First-principles data

tetragonal Sr2SnAgN in P4/mmm, tetragonal was studied in mBEEF, where its atomic volume equals 25.3 Å3/atom.